{"formula": "amorphous In-Ga oxide (In:Ga = 1:2)", "case": "Ga atom (bonded to 4 O; 3.64 Å from the defect) at an O vacancy holding two H (charge 0; as two H on metals; the missing O was bonded to 3 Ga; nearest metals Ga at 1.9 Å, Ga at 2.3 Å, Ga at 2.7 Å, Ga at 3.0 Å and Ga at 3.3 Å)", "xc": "LAK on r²SCAN geometries", "remark": "such values missed their lab check; a learned potential made the glass; includes a lasting rearrangement of the glass", "⁷¹Ga C_Q [MHz]": -11.8}